Calculated properties

Task: estimate the optB86b-vdW on r2SCAN geometries result for the point defect Ir_N in Nb2N (P-31m, #162) (lowest-energy inequivalent site) (remark: not checked against measurements).
Answer: Ir impurity formation energy, referenced to bulk Ir and N2 6.81 eV

Q: What does rev-vdW-DF2//r2SCAN+rVV10 give for the ligand transfer F* + BCl3 → Cl* + BFCl2, which hands Cl to a top Ga atom (originally bonded to 5 F) on GaF3(01-12) slab at its fivefold-coordinated site (simulation cell with a 2.01 nm² cross-section parallel to the surface) (remark: not checked against measurements; the ligand ends on another atom)?
A: The energy of the separated products relative to the most strongly bound state found is 0.93 eV.

Q: What does HSE06 hybrid DFT give for interstitial O near the interface of SiO2 on the polar faces of GaN (0.8 Å into the amorphous SiO2 from interface 1, the Ga face, (0001), of GaN against SiO2, bonded to 2 Ga + 1 Si at charge +1, bonded to 1 Ga + 1 Si at charge -2) (remark: one site in one model; the defect moves or rebonds away from this site; this method missed its lab check)?
A: The vertical CTL from q = +1 to q = 0 with respect to the GaN VBM is 1.70 eV, the relaxation energy after the vertical transition from charge +1 to 0 is 1.26 eV and the ΔQ between the relaxed geometries of charge states +1 and 0 is 2.5 amu^½ Å.

Q: What does PBEsol ΔSCF on r2SCAN+rVV10 geometries give for an O atom (in ClMoO2; bonded to Mo, and to Si of the surface; one of 2 alike) of reacted MoO2Cl2 (split into ClMoO2 (on Si) and Cl (on Si)) on unpassivated silicon (100) in the p(2×2) tilted-dimer structure (0.85 nm⁻² coverage) (remark: not checked against measurements; other products may be lower)?
A: The O 1s binding energy shift relative to O bonded to Mo in gas-phase MoO2Cl2 is -2.68 eV.